Computed values

Compound; System; Functional; Remark; Net Bader charge of the adsorbed molecule [e]
amorphous HfO2 with 6.7 OH per 100 Å² of surface; "tetrakis(dimethylamido)hafnium adsorbed on a full inhibitor layer of CF3COOH (bound by CF3COOH + OH* → C2O2F3* + H2O; 4.2 per nm²), A = 1.19 nm² per cell"; r2SCAN+rVV10; one patch of a glass that a learned potential made; 0.08
amorphous Si3N4 surface with 4.3 NH2 nm⁻² and 4.3 NH nm⁻²; "tricarbonyl(trimethylenemethane)ruthenium adsorbed on a full inhibitor layer of pivalic acid (bound by tBuCOOH + NH2* → C5H9O2* + NH3; 3.4 per nm²), A = 1.16 nm² per cell"; r2SCAN+rVV10; "one patch of a glass that a learned potential made; the slab has a lower form"; -0.01